Calculated properties

VRh [Pmma], on the lattice of TaRh by DFT (PBEsol) -> Debye characteristic temperature from elastic data 332.1 K
RbScTe₂ [R3̄m] by DFT-LDA -> Debye characteristic temperature from elastic data 221.6 K
ordered Sn₀.₆Si₀.₄ [Imma] by SevenNet-0 (machine-learned potential) -> Debye characteristic temperature from elastic data 198.1 K
SrMg₂Ti₂O₇ [P1] by rigid-ion Morse (force field) -> Debye characteristic temperature from elastic data 625.9 K
Y₂CrAlO₆ [P4/mmm] by DFT (r2SCAN) (remark: not the ground state) -> Debye characteristic temperature from elastic data 729.6 K
AuScO₂ [R3̄m], on the lattice of AgScO2 by DFT (r2SCAN) -> Debye characteristic temperature from elastic data 338.5 K
Sn₂LaTaO₆ [R3̄] by DFT (r2SCAN) -> Debye characteristic temperature from elastic data 275.1 K
Zr2BiAs [R-3m] by DFT (r2SCAN) -> Debye characteristic temperature from elastic data 293.8 K
In3AlNP3 [Amm2] by SevenNet-0 (machine-learned potential) -> Debye characteristic temperature from elastic data 235.4 K
Ac₂SH₄ [R3̄m] by DFT (PBEsol) -> Debye characteristic temperature from elastic data 309.2 K
Hf2Mn [I4/mmm] by DFT (r2SCAN) -> Debye characteristic temperature from elastic data 257.3 K
Sc4SnAsTe2 [P2/m] by hybrid DFT (HSE06) -> Debye characteristic temperature from elastic data 328.3 K